Computed values

PBEsol predicts that Ti2NiAl3 in P63/mmc has a stiffness matrix element C13 of 78.16 GPa, a stiffness matrix element C33 of 258.7 GPa, a stiffness matrix element C44 of 95.33 GPa, a largest single-site spin moment (m$_{max}$) of 0.496 μB, a VRH Poisson's ratio of 0.211 and a polycrystalline longitudinal sound velocity of 7.629 km s⁻¹.

r²SCAN+D3(BJ) predicts that the (100) face of Rb$_2$CuAuCl$_6$ in I4/mmm, #139 (7.0 Å film) has an ionization potential of 6.28 eV.

r²SCAN gives a neutral vanadium interstitial in PtV$_2$Se$_6$ in C2/m, #12 (27-atom cell, from the pure elements) (remark: doubtful: it includes the strain energy of another functional's geometry) a formation energy E$_f$ of -1.53 eV.

HSE06 predicts that a nickel-on-lithium substitution in a sheet of LiH$_2$N (12.5% Ni) (remark: doubtful: the cells may differ in a second way, such as a distortion that only some of them made, so their differences needn't come from the stated change) has an ionization potential of 3.97 eV.